First-principles data

GGA-PBEsol run on Mn2InGe in P4/mmm finished: mass per unit volume = 8.712 g/cc, ⟨dNN⟩ = 2.568 angstrom, a = 2.903 angstrom, length of lattice vector c = 6.727 angstrom, mean bond length between the Mn site and its 12 nearest neighbours = 2.731 angstrom